DFT results

r²SCAN-D4//ωB97X-D3(BJ) predicts that the gas-phase dissociation ReI → Re + I (remark: not checked against measurements; includes a large, rough spin-orbit shift; a ground state's spin is unsure) has a bond dissociation energy at 0 K of 2.53 eV.
r²SCAN-D4//ωB97X-D3(BJ) predicts that the gas-phase dissociation SiHBr2 → SiBr2 + H (remark: not checked against measurements) has a bond dissociation energy at 0 K of 2.21 eV.
PBE0-D3(BJ)//ωB97X-D3(BJ) predicts that the gas-phase dissociation Pt(MeCp)Me2 → PtMe2 + MeCp (remark: not checked against measurements) has a bond dissociation energy at 0 K of 2.28 eV.
PBE0-D3(BJ)//ωB97X-D3(BJ) gives the gas-phase dissociation C2F3I → CFI + CF2 (parent molecule: trifluoroiodoethylene) (remark: not checked against measurements) a bond dissociation energy at 0 K of 4.01 eV.